Task: estimate the HSE06 on r²SCAN geometries result for an O atom (bonded to 3 In and 1 Ga; 2.82 Å from the defect) at an O vacancy (charge 0; the missing O was bonded to 3 In and 1 Zn; nearest metals Zn at 1.7 Å, In at 1.8 Å, In at 2.6 Å, In at 3.1 Å and In at 3.3 Å) in a-InGaZnO4 (cooling rate 3 K/ps) (remark: such values missed their lab check; a learned potential made the glass).
Answer: oxygen-17 quadrupolar coupling C_Q -3.79 MHz